First-principles data

LAK on r2SCAN geometries run on a-In2O3, O atom (bonded to 4 In; to 3 In without the defect; 2.87 Å from the defect) at an O vacancy holding one H (charge -1; as H on metal; the missing O was bonded to 4 In; nearest metals In at 1.9 Å, In at 2.2 Å, In at 2.4 Å, In at 2.4 Å and In at 3.4 Å) (remark: such values missed their lab check; a learned potential made the glass; it may ionize in a larger cell; metals trap two of the electrons, and in HSE06 such forms are almost never as stable as charge +1; includes a lasting rearrangement of the glass) finished: C_Q(¹⁷O) = 4.25 MHz